Computed values

| crystal | space group | case | method | remark | atomic spin population (Voronoi partitioning) [electrons] |
|---|---|---|---|---|---|
| cubic Y2O3 | Ia-3 | N on O's site next to a vacancy of Y, charge 0, spin 1, on the Y site with 6 O at a mean 2.28 Å, about C1 symmetry, nucleus: Y with 5 O at 2.16 to 2.29 Å and 1 N at 2.70 Å, 2.7 Å from the atom with the most spin | DD-PBE0 on HSE06 geometries | - | 0.020 |
| wurtzite AlN | P63mc | Ru-on-Al substitution (Ru_Al), charge +2, spin 1/2, about Cs symmetry, nucleus: Ru with 4 N at 1.86 to 1.96 Å, part of the defect and with the most spin | r2SCAN on HSE06 geometries | - | 0.643 |
| ZrSiO4 | I41/amd | H-F pair (H_i–F_O), charge -1, spin 1/2, about C1 symmetry, nucleus: O with 1 Si at 1.65 Å and 2 Zr at 2.17 to 2.25 Å, 4.49 Å from the atom with the most spin | r2SCAN on HSE06 geometries | - | 0.002 |
| beta-Ga2O3 | C2/m | C on O's site next to Cl on O's site, charge 0, spin 1/2, on the O site with 3 Ga at a mean 1.91 Å and the O site with 4 Ga at a mean 2.01 Å, about Cs symmetry, nucleus: C with 4 Ga at 1.91 to 2.19 Å, part of the defect and with the most spin | r2SCAN on HSE06 geometries | this charge is never the stable one | 0.659 |